Computed values

formula; space group; functional; result
calcium yttrium selenide (CaYSe2); P4/mmm; DFT-PBEsol; "DOS near E_F (about ±0.4 eV) 0.305 states/eV per atom; modulus of rigidity (Hill average) 43.17 GPa; Hill-averaged Young's modulus 107.4 GPa; C11 123.2 GPa; C12 70.69 GPa; C13 16.94 GPa"
As4 Hf2 Ni2 Pd2 V1; Pm; DFT-PBEsol; "DOS near E_F (about ±0.4 eV) 0.458 states/eV per atom; near-E_F spin polarization 21.77 %; largest on-site spin moment 0.908 μ_B"